crystal	symmetry	case	method	remark	result
GdIr2Si2	I4/mmm	-	HSE06	-	V/N 16.5 Å³/atom
IrRuCuAl	F-43m	-	MACE-MPA-0 (machine-learned potential)	without LO-TO splitting	maximum zone-center phonon frequency (no LO-TO splitting) 283 cm^-1
rhombohedral YWN3 (yttrium tungsten nitride)	R3c	-1% uniaxial strain parallel to [11-20]	TASK	-	calculated band gap 2.03 eV
Sr2FeO2F2	I4/mmm	-3.6% uniaxial strain along [110]	r2SCAN	-	a-axis length 3.942 Å; c 13.01 Å; ρ 4.950 g/cm^3; nearest-neighbor distance averaged over all atoms 2.254 Å; minimum distance from F to its nearest neighbors 2.466 Å; maximum distance from F to its first-shell neighbors 2.847 Å